DFT results

Crystal  Functional  Remark  Intrinsic activation energy of the surface step, from the adsorbed reactant [eV]
bond scission of adsorbed RhO(CH2CHCH2) that gives Rh(CH2CHCH2)* and O* on rhodium (111)  rev-vdW-DF2  this method missed its lab check  0.15
the reaction CH3C(CH)NCHCHNC(CH2)CH3* → CH3C(CH)NCHCHNC(CH)CH3* + H* on Al/Ni-terminated NiAl(110)  RPBE//rev-vdW-DF2  -  0.22
bond scission of adsorbed SiH3I that gives SiH2I* and H* on copper (111)  RPBE//rev-vdW-DF2  the reactant is unbound in this method, so this means little  0.03
surface reaction CH3CH(CH3)NCH_ads → CH3CH(CH2)NCH_ads + H_ads on CoAl(110), Al/Co termination  rev-vdW-DF2  this method missed its lab check  0.90